Within HSE, In substituting for Pb in BaCaPb [Pnma] (1 in 8) is found to have a net spin magnetization integrated over the cell of 1 Bohr magnetons and a maximum local spin moment of 0.187 Bohr magnetons.

Ga3Al2SbN3As3 [P31m] was studied in PET-MAD-S 1.6+D3(BJ) (machine-learned potential), where its minimum optical phonon frequency ω_min at the Γ point (imaginary modes negative) equals 14.48 cm⁻¹.

Within GGA-PBEsol, the Cd5HgO6(0 1 0) surface [C2/m] (10.0 Å film) is found to have a work function φ of 4.89 eV.

A neutral Ga vacancy (5-fold site) in La2Pd4Ga3Si [C222] (30-atom cell, from the pure elements) was studied in rev-vdW-DF2 (remark: doubtful: it includes the strain energy of another functional's geometry), where its energy of formation equals 1.90 eV.

Within GGA-PBEsol, the Na_Zr defect in Hf3Zr3FeBi2 [P31m] (1 in 9) is found to have a density of states within about 0.4 eV of the Fermi energy of 0.844 states/eV per atom.

Within r²SCAN, the Ni_V defect (next to 3 C and 3 N) in Zr4V2C3N3 [P3m1] (1 in 6) (remark: doubtful: the cells may be in different spin or electronic states, so their differences needn't come from the stated change) is found to have a spin polarization near EF of 1.61 %, a net spin magnetization integrated over the cell of 0.286 Bohr magnetons and a maximum local spin moment of 0.561 Bohr magnetons.

Within MACE-MPA-0 (machine-learned potential), the Te_S defect in Al2SSe2 [I41md] (1 in 6) is found to have a substitution energy E_sub of 0.71 eV.

MgYScAl [F-43m] was studied in GGA-PBEsol (remark: without LO-TO splitting), where its highest optical phonon frequency at Γ equals 259 cm⁻¹.

Within HSE12, Mg substituting for Ag in La5Ag2Sb [I4/mcm] (1 in 8) is found to have a density of states within about 0.4 eV of the Fermi energy of 0.796 states/eV per atom.

Within r2SCAN+SOC, a neutral Sc vacancy (site 2 of 3) in Sc3MoN4 [P2/c] (32-atom cell, from the pure elements) (remark: doubtful: it includes the strain energy of another functional's geometry) is found to have an energy of formation of 5.39 eV.

the B19 MoRh(1 0 0) surface (6.6 Å film) was studied in GGA-PBEsol, where its surface energy equals 2.81 J/m^2.

The Pb_In defect in In3Te4 [P-43m] (1 in 12) was studied in r2SCAN+D3(BJ) (remark: doubtful: it includes the strain energy of another functional's geometry), where its substitution energy E_sub equals -0.20 eV.